{"formula": "ZnHgMg2Se4(100) surface", "sg": "I-42m", "case": "8.9-Å-thick slab", "xc": "PET-OMat-S+D3(BJ) (machine-learned potential)", "surface energy [J/m2]": 0.88}
{"formula": "VTaO4", "sg": "P2/c", "xc": "MS-B86bl", "largest local magnetic moment (spin contribution) [μB]": 1.844}